Q: What does r2SCAN with HSE06 band edges give for Sc vacancy in KScO2 [R-3m]?
A: The unpaired electrons (charge -2) is 1 and the unpaired electrons (charge -3) is 0.00.

Q: What does r2SCAN meta-GGA give for the (111) OSc3Zn surface [Pm-3m] (terminated by a half-occupied layer of O, with Sc3Zn beneath)?
A: The surface energy is 1.56 J/m2.